Calculations on graphene (free-standing) with a divacancy whose 4 rim atoms are N instead of C, plus one Cl atom with transition-state theory on rev-vdW-DF2 on r2SCAN+rVV10 geometries (remark: not checked against measurements; a lower site may be missing; the atom probably desorbs more easily than it passes; rough, by a factor of ten or more; no tunnelling) yield a log10 of the hopping rate in 1/s over the barrier through the sheet, from the landing position at 25 °C of -34.2 and a log10 of the hopping rate in 1/s over the barrier through the sheet, from the landing position at 400 °C of -8.8.